Calculated properties

isotropic Eliashberg theory in r2SCAN predicts that Al1 Li4 Mg1 in Immm, No. 71 has an isotropic Eliashberg Tc of 0.3 K.